DFT results

BEEF-vdW gives ScPtAgIn intermetallic in #216 a formation energy of -0.60 eV per atom. r²SCAN gives Hf$_{2}$PbGeO$_{8}$ in #35 an electron effective mass of 0.38 electron masses. r²SCAN gives BaAs$_{2}$Bi in #12 a volume of 31.9 Å³ per atom. HSE06 predicts that Ta$_{5}$Rh intermetallic in #123 (+2% (001) biaxial strain) has a theoretical band gap of 0.00 eV.